Calculations on orthorhombic lead hydroxybromide (Pnma) with r²SCAN yield a formation energy of -1.18 eV/atom.

With r²SCAN, we obtain for orthorhombic BaMo$_2$O$_5$(SeO$_3$)$_2$ (Cmc2$_1$) a formation energy of -1.84 eV/atom.